DFT results

[r²SCAN] cubic CdPd2Sc (Fm-3m, cubic): magnetic moment = 0.0 μB/atom
[r²SCAN] tetragonal RhTcV6 (I4/mmm, tetragonal): magnetic moment = 0.0 μB/atom
[r²SCAN] monoclinic OsPdSbTe3 (P21, monoclinic): magnetic moment = 0.0 μB/atom
[r²SCAN] trigonal SnZrAg4S6 (P3, trigonal): magnetic moment = 0.0 μB/atom
[r²SCAN+rVV10] tetragonal Ir2Cs3Ge2 (I4/mmm, tetragonal): magnetic moment = 0.0 μB/atom
[r²SCAN] orthorhombic Al4OsSr (Pmma, orthorhombic): magnetic moment = 0.0 μB/atom
[r²SCAN+rVV10] orthorhombic magnesium ditelluride (Pnnm, orthorhombic): magnetic moment = 0.0 μB/atom
[HSE] orthorhombic Zn2I2BrCl (Cmc21, orthorhombic): magnetic moment = 0.0 μB/atom
[r²SCAN+rVV10] orthorhombic TcMo3W5Sb (Cmcm, orthorhombic): magnetic moment = 0.0 μB/atom
[r²SCAN] hexagonal V2Gd2O2Se3 (P63/mmc, hexagonal): magnetic moment = 0.0 μB/atom
[HSE] trigonal GeSi8As3 (P3m1, trigonal): magnetic moment = 0.0 μB/atom
[r²SCAN+rVV10] trigonal dithallium selenide (P-3m1, trigonal): magnetic moment = 0.0 μB/atom
[r²SCAN+rVV10] trigonal AcO (P-3m1, trigonal): magnetic moment = 0.0 μB/atom
[r²SCAN] Ba8Bi5Mg3O24 (Pm-3m): magnetic moment = 0.0 μB/atom
[r²SCAN+rVV10] monoclinic GaCa2SbO6 (P21/c, monoclinic): magnetic moment = 0.0 μB/atom
[r²SCAN] cubic Ga3Fe20B6 (Fm-3m, cubic): magnetic moment = 1.7 μB/atom